Computed values

(101)-oriented alpha-cristobalite SiO$_2$ with 4.9 surface NH$_2$ sites per nm², band of the scissor of NH2 bonded to Si (one mode per cell) at the reacting site before the step N-H* + SiMe3(NMe2) → N-SiMe3* + HNMe2, 1.6 nm² per periodic cell by r²SCAN+rVV10 (remark: not checked against measurements; one of several forms of this termination) => infrared intensity (per cell, field normal to the surface) 35 km/mol